At the r2SCAN+rVV10 level, P6/mmm TiB2(0001) on P63mc CdS(0001)B, fit 4 (remark: this method failed a lab check: work of separation) shows an interfacial work of separation of 3.90 J/m^2.
At the r2SCAN+rVV10 level, cubic SrF2(110) on top of rhombohedral NaYS2(10-14), fit 2 shows an interfacial work of separation of 0.824 J/m^2, a shortest interfacial contact distance of 2.37 angstrom and an interface dipole of -2.02 eV.
According to r2SCAN+rVV10, cubic BeS(110) on top of tetragonal CuInSe2(110) has an interfacial work of separation of 0.201 J/m^2, a shortest interfacial contact distance of 3.32 angstrom and an interface dipole of -0.00897 eV.
According to r2SCAN+rVV10, R-3m RbLaS2(0001) on R-3m Sb2Te3(0001) has an interfacial work of separation of 0.224 J/m^2, a shortest interfacial contact distance of 3.84 angstrom and an interface dipole of -1.87 eV.
According to r2SCAN+rVV10, monoclinic GdNbO4(010) on top of trigonal CaMg2As2(0001) has an interfacial work of separation of 0.762 J/m^2, a shortest interfacial contact distance of 2.02 angstrom and an interface dipole of -0.354 eV.
According to r2SCAN+rVV10, cubic SrMg(111) on top of W(111) [Im-3m] has an interfacial work of separation of 2.70 J/m^2, a shortest interfacial contact distance of 2.67 angstrom and an interfacial contact potential of -1.28 eV.
At the r2SCAN+rVV10 level, Fd-3m LaNi2(111) on R-3c Fe2O3(0001) (remark: this method failed a lab check: work of separation) shows an interfacial work of separation of 3.49 J/m^2.
At the r2SCAN+rVV10 level, cubic SiGe(110) on top of cubic Bi2Sn2O7(110) shows an interfacial work of separation of 1.43 J/m^2, a shortest interfacial contact distance of 1.64 angstrom and an interface dipole of 0.545 eV.
At the r2SCAN+rVV10 level, Cr(110) in contact with ζ-Fe2N-structured Mo2C(101) shows an interfacial work of separation of 4.18 J/m^2, a min(W_sep, 2γ_metal) of 4.18 J/m^2, a contact angle (CA) of 70.5 deg and an interfacial distance of 1.51 angstrom.
According to r2SCAN+rVV10, trigonal BaZnO2(0001) on top of rhombohedral CaPtF6(01-12) has an interfacial work of separation of 1.03 J/m^2, a shortest interfacial contact distance of 2.21 angstrom and an interface dipole of -2.20 eV.
According to r2SCAN+rVV10, Fm-3m SrF2(110) on C2/m Ga2O3(100) has an interfacial work of separation of 0.727 J/m^2, a shortest interfacial contact distance of 1.95 angstrom and an interface dipole of -1.56 eV.
According to r2SCAN+rVV10, tetragonal La2O2Te(103) on top of cubic ScNiSb(110), fit 2 has an interfacial work of separation of 0.985 J/m^2, a shortest interfacial contact distance of 2.02 angstrom and an interface dipole of -0.939 eV.